DFT results

PBEsol predicts that Ag1 Ta2 [I4/mmm, no. 139] has a ΔE_f of 0.14 eV/atom. PBEsol predicts that Ag2 In1 Sb1 [Pmmm, no. 47] (remark: doubtful) has a mean magnitude of the group velocity on the Fermi surface of 8.361 10⁵ m/s. PBEsol gives inverse spinel Zn2SnO4 [Imma] a volume per atom of 11.6 Å3/atom. r2SCAN gives BaCuInSn [R3m] a phonon-limited basal-plane resistivity at 300 K of 30.74 micro-ohm cm, a phonon-limited electrical resistivity ρ_c at 300 K of 107.1 micro-ohm cm, an electron-phonon coupling constant λ of 0.351 and an electron mean free path at 300 K of 9.074 nm. PBEsol predicts that ordered Mo1.5W1.5Pt [C2, no. 5] has an incompressibility of 295 GPa. MACE-MPA-0 (machine-learned potential) predicts that Au1 Cd1 Ga1 Te3 [Cm, no. 8] has a ΔE_f of -0.32 eV/atom. r2SCAN predicts that As1 Ba1 Ga1 Rh2 [I4mm, no. 107] has a density of states N(E) averaged over approximately E_F ± 0.4 eV of 0.313 states/eV per atom. HSE06 predicts that Ag3Al [Cmmm] (on the lattice of Zn3Al) (remark: doubtful: it relaxed to a cell whose proportions differ from the given one's by over 8%) has a calculated electronic band gap of 0.00 eV. RPA@r2SCAN predicts that Ni2AuCd [P4/mmm] has a ΔE_f of 0.00 eV/atom. DD-r2SCANH predicts that ordered Sn0.875Ge0.125AsSe [P2, no. 3] (at 2 GPa) has a calculated electronic band gap of 1.70 eV. r2SCAN+D3(BJ)-ATM gives YMoO3 [Pnma] (+2.4% uniaxial strain along [001], other dimensions held) (remark: not the ground state) a net magnetic moment μ of 0.60 μ_B/atom. PBEsol gives YPdCd4 [F-43m] (remark: doubtful: two programs disagree under PBEsol) a volume per atom of 20.5 Å3/atom.